First-principles data

[PET-MAD-S 1.6 (machine-learned potential)] SrGeS3 (R3m): formation energy = -0.71 eV per atom